DFT results

1. Ti4Al3Si5 (2 1 3) (Amm2, #38): r²SCAN surface formation energy 1.6 J/m^2
2. ZrZn3Al4 (1 1 3) (P4/mmm, #123): r²SCAN surface formation energy 1.1 J/m^2
3. WSi2 (Cccm), (011) surface: r²SCAN surface formation energy 2.1 J/m^2
4. Hf2Cd2N (01-14) (P-3m1, #164): LDA surface formation energy 1.6 J/m^2
5. SrBr2 (3 1 2) (Pa-3, #205): r2SCAN+rVV10 surface formation energy 0.4 J/m^2
6. Cu2Ga4O7 (5 1 1) (C2/m, #12): r2SCAN+U+rVV10 surface formation energy 1.3 J/m^2
7. CaBe2Al2N4 (1 2 0) (P4/m, #83): r²SCAN surface formation energy 1.6 J/m^2
8. L10 FeNi (2 0 1): r²SCAN surface formation energy 2.6 J/m^2
9. Ca15ScSbO3(SeO3)15 (1 0 0) (P1, #1): r²SCAN surface formation energy 0.2 J/m^2
10. Ta4Rh9Pt7 (1 1 5) (Pmm2, #25): r²SCAN surface formation energy 2.3 J/m^2
11. TaWMoAl (1 0 0) (Pmmm, #47): r²SCAN surface formation energy 2.9 J/m^2
12. Nb5WOs2 (01-15) (R-3m, #166): r²SCAN surface formation energy 3.1 J/m^2
13. Ti8Si16O47Se (1 -1 0) (P1, #1): r²SCAN surface formation energy 0.7 J/m^2
14. Sn7Ge24TcTe32 (11-20) (R3m, #160): r2SCAN+rVV10 (remark: perhaps lowered by a distortion) surface formation energy 0.5 J/m^2
15. La2O3 (0001) (P63mc, #186): r2SCAN+rVV10 surface formation energy 0.6 J/m^2
16. NaPd4 (I4/m), (121) surface: r²SCAN surface formation energy 1.1 J/m^2